Computed values

When a shorted capacitor of tetragonal (P4mm) PbTiO3 (001) between Co-ended CoAl(001) electrodes (16 cation planes thick, ending in TiO2 below and PbO above, CsCl-type CoAl strained to fit the film, abrupt single-domain model, at the top electrode) is calculated with LDA on r²SCAN+rVV10 geometries (remark: the same calculation in r2SCAN+rVV10 missed its lab check; carriers spilled into the film in r2SCAN+rVV10, so barriers and fields reflect a pinned band edge, not the interface; sensitive to spin; includes any change in the interface's bonding), the change in the electron barrier on polarization switching (pointing away from the electrode minus toward it) is 0.71 eV.
When the pre-reactive complex for gas-phase ligand exchange between WH(O)F₃ and BH₃ to form WH₂(O)F₂ and BH₂F (singlet) is calculated with ωB97X-D3(BJ), the H-B Mayer bond order (additional bond between the two reactants) is 0.65 and the total Hirshfeld charge on the first reactant's atoms is 0.05 e.
When Ti2Ni-type PdMg₂ (r2SCAN structure) is calculated with HSE06 hybrid DFT, the ballistic conductance per area (across the (001) plane) is 0.443 ×10¹⁵ S/m², the ballistic conductance per area (across the (110) plane) is 0.448 ×10¹⁵ S/m² and the ballistic conductance per area (across the (111) plane) is 0.443 ×10¹⁵ S/m².
When an In atom (neighbours O at 2.10, 2.12, 2.13, 2.13 and 2.20 Å; nearest metal Ga at 2.95 Å; 2.36 Å from the defect) at an O vacancy (charge +2; the missing O was bonded to 1 In and 2 Ga; nearest metals Ga at 1.9 Å, Ga at 2.1 Å, In at 2.4 Å, In at 3.4 Å and In at 3.6 Å) in amorphous oxide of In and Ga in the atomic ratio 1:1 is calculated with r2SCAN meta-GGA (remark: such values missed their lab check, which had only other elements; a learned potential made the glass; the sign means little, as η is near 1), the quadrupole coupling C_Q of ¹¹⁵In is 206 MHz and the field-gradient asymmetry η is 0.94.
When an ordered monolayer of the thiol C11H22S (R-SH → RS* + H*, R = undec-10-enyl, H* on a surface anion) on pristine (110) surface of rutile SnO₂ (3.11 molecules per nm², 2 per cell) is calculated with BEEF-vdW on rev-vdW-DF2 geometries (remark: this kind of calculation missed its lab check; sensitive to the slab's thickness; such changes were mostly too negative), the change in work function on coating (the step in the vacuum level, with no band bending) is -1.14 eV.
When an ordered alloy with Si substituting for 1 of 8 N atoms in titanium(III) nitride (space group Fm-3m, no. 225) (neutral Ti8N7Si cell of symmetry Fm-3m, in tension along [100], other stresses relaxed) is calculated with RPBE (remark: not checked against measurements; earlier instabilities weren't tested; the pure host has one before its peak), the ideal tensile strength (first peak of the true stress) is 24.5 GPa, the engineering tensile strain at the peak stress is 15 % and the change in the ideal tensile strength from the pure host's is -7.2 %.
When OH adsorbed on GaN(10-10), with one OH on each top Ga and one H on each top N (coverage 1.01 per nm², reacted: OH2 (with H from the surface, unbound)) is calculated with RPBE-D3//r²SCAN+rVV10 (remark: not checked against measurements; other products may be lower), the reactive adsorption energy from the gas (negative if exothermic) is -1.00 eV.
When a top Ni atom (originally bonded to 5 F) carrying 1 TMEDA (TMEDA = tetramethylethylenediamine) on NiF₂ (110) (1.20 nm² cell) is calculated with r²SCAN+rVV10, the Bader charge of the Ni atom is 1.41 e, the total Bader charge of the ligands is 0.33 e, the outward displacement of the Ni atom is 0.27 Å, the length of the Ni atom's shortest bond to the surface is 2.00 Å and the number of the Ni atom's remaining bonds to the surface is 5.
We ran TASK on r²SCAN geometries on the P-4m2 phase of Si₃Ge with antimony substituted for 1.04% of its silicon atoms (3.8×10²⁰ dopants per cm³) (ordered alloy, periodic array of neutral dopants, site beside 2 Si and 2 Ge, at the undoped r2SCAN lattice, site symmetry mm2, no spin-orbit coupling) (remark: the same calculation in HSE06 missed its lab check; another form is close in energy, and other methods may prefer it) and found that its calculated change in the band gap on doping (between the host-like band edges) is -0.030 eV.
When the fragmentation of adsorbed NH₂ into adsorbed NH and one hydrogen adatom on the Si-terminated (112) face of tetragonal MoSi₂ with silicon predeposited at an areal density of 16.9 atoms/nm² (1.24 nm² cell) is calculated with harmonic transition-state theory on optB88-vdW//rev-vdW-DF2 (remark: the same calculation in rev-vdW-DF2 missed its lab check on clean surfaces' barriers; the surface itself rearranges; the layer rearranges into a lower form than its reference; the layer has a lower arrangement that the search missed; counts from the reactant's rearranged layer), the log10 of the forward rate constant in s⁻¹ (200 °C) is 1.2, the log10 of the forward rate constant in s⁻¹ (300 °C) is 3.3 and the log10 of the forward rate constant in s⁻¹ (400 °C) is 4.7.
When carbon trapped by the tantalum vacancy in hexagonal tantalum(III) nitride (space group P-62m, no. 189) (the lowest of the inequivalent Ta sites, C next to 1 N, host N displaced off the lattice sites, including the vacancy's formation, C taken from CH4 with release of H2, removed Ta referred to the pure element) is calculated with RPBE on rescaled r²SCAN geometries (remark: not checked against measurements; a site further from the vacancy may bind it more), the solution energy (without zero-point energy) is 6.60 eV and the solution energy (with zero-point energy from r2SCAN) is 6.08 eV.
When a pair made of an O vacancy defect and a substitutional Be impurity at the Ga site (Vac_O–Be_Ga) in β-gallium sesquioxide (in its lowest form at each charge) is calculated with DD-r²SCAN (remark: not checked against measurements), the lowest principal value of the elastic dipole (positive if it expands the crystal) (charge +1, Fermi level at the valence band top) is -9.7 eV, the middle principal value of the elastic dipole (positive if it expands the crystal) (charge +1, Fermi level at the valence band top) is -7.1 eV and the highest principal value of the elastic dipole (positive if it expands the crystal) (charge +1, Fermi level at the valence band top) is 2.0 eV.
We ran PBE0-D3(BJ)//ωB97X-D3(BJ) on the gas-phase ligand exchange AlH(CH3)2 + Si(CH3)3(N(CH3)2) → Al(N(CH3)2)(CH3)2 + SiH(CH3)3 (remark: not checked against measurements) and found that its reaction enthalpy at 298 K is -40.4 kJ/mol.
When (001)-oriented polar orthorhombic Hf₀.₅Zr₀.₅O₂ (space group Pca2_1) between short-circuited (110)-oriented molybdenum electrodes (8 cation planes thick, ordered alloy, bcc Mo strained to fit the film, abrupt single-domain model, polarization counted from cubic fluorite, with V in place of all the outermost cations and 1/2 O added for each outermost cation at its top interface) is calculated with RPBE on r²SCAN+rVV10 geometries (remark: not checked against measurements; sensitive to spin), the difference between the polarities in the two interfaces' mean electron barrier (polarized up minus down) is 0.16 eV.
When a pair made of a H interstitial defect and a substitutional P impurity at the Te site (Hᵢ–P_Te) in zinc telluride (in its lowest form at each charge) is calculated with DD-r²SCAN (remark: not checked against measurements), the lowest principal value of the elastic dipole (positive if it expands the crystal) (charge 0) is -2.3 eV, the middle principal value of the elastic dipole (positive if it expands the crystal) (charge 0) is -2.3 eV and the highest principal value of the elastic dipole (positive if it expands the crystal) (charge 0) is 0.4 eV.
We ran HSE06 ΔSCF on r²SCAN+rVV10 geometries on an O atom (in F4HO2W; bonded to H and O; donating an H bond to O) of the adsorbed product of the step O-WF5* + H2O2 → O-WF4(OOH)* + HF (earlier: WF6 binds at O-H and loses F as HF) on α-cristobalite SiO₂(101) with 4.9 Q³ silanols/nm² (coverage 0.61 per nm²) (remark: its lab check passed, but had no case like this; the product may have lower forms; less sure, as electrons probably drifted into a level that the hole pulls down) and found that its core-level O 1s binding energy (from the vacuum level of the adsorbate-free surface, calibrated to one measured line) is 539.76 eV and its core-level O 1s binding-energy shift (relative to the substrate's own line) is 1.81 eV.
We ran LAK on r²SCAN geometries on an O atom (bonded to 3 In; 3.19 Å from the defect) at an O vacancy (charge +2; the missing O was bonded to 1 In and 2 Ga; nearest metals Ga at 1.9 Å, Ga at 2.1 Å, In at 2.1 Å, In at 3.3 Å and Ga at 3.5 Å) in amorphous InGaZnO_x (In/Ga/Zn molar ratio 3/2/1) (remark: such values missed their lab check; a learned potential made the glass; includes a lasting rearrangement of the glass) and found that its quadrupole coupling C_Q of ¹⁷O is 4.48 MHz.
When a substitutional Rh impurity at the Ge site (Rh_Ge) in rutile germanium(IV) oxide (space group P4₂/mnm, no. 136) (charge 0, spin 1/2, about D2h symmetry, nucleus: Ge with 6 O at 1.86 to 1.91 Å, 3.45 Å from the atom with the most spin, mean of 4 alike) is calculated with HSE06 hybrid DFT (remark: the isotropic part lacks core polarization), the principal ⁷³Ge hyperfine value (smallest in size) is 1.68 MHz, the principal ⁷³Ge hyperfine value (middle in size) is 1.74 MHz and the principal ⁷³Ge hyperfine value (largest in size) is 1.77 MHz.
We ran PBE0-D3(BJ)/SMD//B3LYP-D4 on the rupture of the Ti–O linkage of Ti(OH)₃–OSi(OH)₃ (a molecular model of titanium silicate) on reaction with HCl in water (3 further explicit waters, etchant at 1 mol/L, its parts already together, a path on which the metal first binds the new group) (remark: this method missed its lab check; the vibrations don't confirm a saddle; includes the metal's uptake of water; the metal may hold too few waters; forms with a further bridge, which can be much lower, were left out) and found that its Gibbs energy of the third transition state relative to the separated reactants (Ti-O breaks, 25 °C) is 11.7 kJ/mol.
We ran HSE06-D3(BJ)//r²SCAN+rVV10 on the reaction TiCl4 → TiCl3* + Cl* (dissociative adsorption) on bare (-111) surface of monoclinic HfO₂ (1.31 nm² cell) (remark: not checked against measurements) and found that its adsorption energy before reaction (negative if bound) is -3.39 eV, its reaction energy (from the separated reactants to the product) is -3.31 eV and its reaction energy (from the separated reactants to the product, at the best site found) is -3.36 eV.
When a C atom (in C2H4O; bonded to 3 H and C) of reacted MeCHO (turned into C2H5O2 (with OH from the slab, on Ti)) on hydroxylated anatase TiO2(001), with 4.7 terminal OH per nm² (coverage 0.78 per nm²) is calculated with HSE06 ΔSCF on r²SCAN+rVV10 geometries (remark: not checked against measurements; the real surface's full reconstruction is left out; other products may be lower), the core-level C 1s binding-energy shift (relative to C bonded to 3 H and C in gaseous MeCHO) is -1.35 eV.
We ran r²SCAN on r²SCAN+rVV10 geometries on a surface W atom (bonded to 10 W, and to N and Ti of the adsorbate; 0.1 Å above the adsorbate-free surface's top heavy atom) beside the adsorbed product of the step Ti(NMe2)3* → Ti(NMe2)2* + NMe2* (earlier: Ti(NMe2)4 dissociates at its bond to NMe2) on bare W(110) (coverage 0.88 per nm²) (remark: the product may have lower forms) and found that its Bader charge of W (ground state) is 0.22 e and its Bader charge of W (with the core hole, counting its charge) is -0.38 e.
We ran r²SCAN on HSE06 geometries on a substitutional S impurity at the O site (S_O) in baddeleyite (zirconium(IV) oxide) (charge +3, spin 1/2, on the O site with 3 Zr at a mean 2.09 Å, about C1 symmetry, nucleus: O with 1 S at 1.64 Å and 3 Zr at 2.25 to 2.38 Å, 1.64 Å from the atom with the most spin) (remark: this charge is never the stable one; in a test radical the isotropic part was over 25% off the all-electron value) and found that its isotropic ¹⁷O hyperfine coupling a is -20.2 MHz and its axial ¹⁷O hyperfine coupling b (A∥ = a + 2b) is -19.1 MHz.
We ran PBEsol on HSE06 geometries on Ga on In's site next to Mg on In's site in bixbyite In2O3 (space group Ia-3) (charge 0, spin 1/2, on the In site with 6 O at a mean 2.18 Å and the In site with 6 O at a mean 2.19 Å, about C1 symmetry, nucleus: In with 6 O at 2.18 to 2.20 Å, 3.78 Å from the atom with the most spin) (remark: a lower, rearranged state exists) and found that its quadrupole coupling eQVzz/h of ¹¹⁵In is 147 MHz and its net spin on the atom (in its Voronoi cell) is -0.002 electrons.
When the protolysis reaction ScBr₃(g) + (CH₃)₂NNH₂(g) → Sc(CH₃N(CH₃)NH)Br₂(g) + HBr(g) is calculated with r²SCAN-D4//ωB97X-D3(BJ) (remark: the same calculation in ωB97M-V missed its lab check on transition metals' reaction enthalpies), the reaction enthalpy at 298 K is 10.9 kJ/mol.
When an O atom (bonded to 4 Zn; 3.87 Å from the defect) at interstitial H (charge +1; as a hydroxyl; nearest metals Zn at 2.3 Å, Zn at 2.3 Å, Zn at 2.4 Å, Zn at 2.6 Å and Zn at 2.9 Å) in amorphous oxide of Ga and Zn in the atomic ratio 1:5 is calculated with LAK on r²SCAN geometries (remark: such values missed their lab check; a learned potential made the glass), the quadrupole coupling C_Q of ¹⁷O is -1.77 MHz.
We ran r²SCAN+rVV10//rev-vdW-DF2 on bond cleavage in HCHO* yielding HCO* and H* on the (111) facet of Rh after preadsorption of 1.9 C5H4Et per nm² (1.57 nm² cell) (remark: not checked against measurements; the slab's lower magnetic state isn't used) and found that its reaction energy (each species adsorbed separately) is -0.74 eV.
When the reaction Ni(tmeda)Cl2(g) + HCOOH(g) → Ni(s) + tmeda(g) + CO2(g) + 2 HCl(g) (tmeda: tetramethylethylenediamine) is calculated with optB88-vdW//rev-vdW-DF2 (remark: this method missed its lab check, putting depositions too far uphill), the electronic reaction energy is 0.80 eV, the reaction free energy with each gas at 1 bar (200 °C) is -0.91 eV, the reaction free energy with each gas at 1 bar (300 °C) is -1.20 eV and the reaction free energy with each gas at 1 bar (400 °C) is -1.50 eV.
When an As dangling bond (backed by two Ga and one Al) with added NH2 near the interface of Al2O3 on As-terminated GaAs(001) (1.0 Å into the GaAs from interface 2, the lower As-terminated (001) face of GaAs against Al2O3) is calculated with r2SCAN meta-GGA (remark: one site in one model; the site was built around H, so may be tight; a lower structure may be missing; the passivant also bonds to other atoms; not checked against measurements), the passivation reaction energy (negative if exothermic) exchanging atoms with N2 molecules and H2 molecules (Fermi level at mid-gap of GaAs) is -1.09 eV and the passivation reaction energy (negative if exothermic) from NH3, releasing 1/2 H2 (Fermi level at mid-gap of GaAs) is -0.10 eV.
When the homogeneous gas reaction GaF₃ + SiHCl → Ga(SiHClF)F₂ (bond insertion) is calculated with ωB97X-D3(BJ), the Hirshfeld charge on the Ga in the product is 0.58 e and the Hirshfeld charge on the Si in the product is 0.35 e.
We ran HSE06 hybrid DFT on a pair made of a substitutional N impurity at the O site and a substitutional F impurity at the O site (N_O–F_O) in magnesium monoxide (charge +1, spin 1/2, about C2 symmetry, nucleus: O with 6 Mg at 2.09 to 2.11 Å, 3.02 Å from the atom with the most spin, mean of 2 alike) (remark: the sign means little, as η is near 1) and found that its quadrupole coupling eQVzz/h of ¹⁷O is 0.13 MHz and its field-gradient asymmetry η is 0.95.
When an O atom (neighbours Ga at 1.99 Å (which has 5 O), Zn at 2.00 Å (6 O), Zn at 2.04 Å (4 O), Ga at 2.05 Å (5 O)) in amorphous Ga-Zn oxide (Ga:Zn = 1:1) (defect-free, quenched sample 4) is calculated with r²SCAN ΔSCF (remark: not checked against measurements; a learned potential made the glass), the core-level O 1s binding-energy shift (relative to its element's mean in the defect-free film) is -1.04 eV.